{"formula": "the gas-phase oxidative addition Ir(CH2CHCH2)(CO)3 + HI → IrH(CH2CHCH2)I(CO)3", "xc": "ωB97X-D3(BJ)", "Ir partial charge in the first reactant (Hirshfeld scheme) [e]": 0.07, "separation between the I and H atoms of the second reactant's reacting bond [Å]": 1.61, "Mayer bond order (MBO) of the reactive I–H bond in the second reactant": 0.99, "Hirshfeld charge of the iodine atom in the second reactant [e]": -0.06}
{"formula": "the gas-phase oxidative addition IrH(PF3)3 + SiH2Cl2 → IrH(SiH2Cl)Cl(PF3)3", "xc": "ωB97X-D3(BJ)", "Ir partial charge in the first reactant (Hirshfeld scheme) [e]": -0.23, "separation between the Si and Cl atoms of the second reactant's reacting bond [Å]": 2.04, "Mayer bond order (MBO) of the reactive Si–Cl bond in the second reactant": 1.18, "Hirshfeld charge of the silicon atom in the second reactant [e]": 0.35}